{"formula": "PtZr₆Sb₂", "sg": "P6̄2m", "xc": "rev-vdW-DF2", "density of states within about 0.4 eV of the Fermi energy [states/eV per atom]": 0.765}
{"formula": "Al₃TiN₄", "sg": "Pm3̄m", "xc": "r2SCAN", "density of states within about 0.4 eV of the Fermi energy [states/eV per atom]": 0.168, "shear modulus (VRH average) [GPa]": 215.0, "Hill Young's modulus EH [GPa]": 512.2, "highest Gamma-point phonon wavenumber of the calculated cell [1/cm]": 697.8, "formation energy referenced to the Fm3̄m phases of AlN and TiN [meV atom⁻¹]": 171.1, "νH": 0.191}
{"formula": "Hf2ZrGa3Al6", "sg": "Fmmm", "case": "at 6 GPa", "xc": "HISS+SOC", "density of states within about 0.4 eV of the Fermi energy [states/eV per atom]": 0.223}
{"formula": "V₃Se₂", "sg": "I4/mmm", "xc": "r2SCAN", "density of states within about 0.4 eV of the Fermi energy [states/eV per atom]": 0.750}